Simulation summary

WNb2Mo3Co7 (R3m) was studied in PBEsol, where its magnetic moment equals 0.13 μB per atom.